DFT results

formula; system; method; remark; ionization energy (IE) from the bulk VBM to the mean vacuum level of the two faces [eV]
freestanding (001)-oriented tetragonal HfO2 (P42/nmc) thin film with a thickness of 7 cation layers; bare slab, Miller indices for a 3.6 × 3.6 × 5.2 Å cell; one-shot HSE06 on r²SCAN+rVV10 orbitals and geometries; "this method missed its lab check; the k-mesh can miss a band edge"; 9.05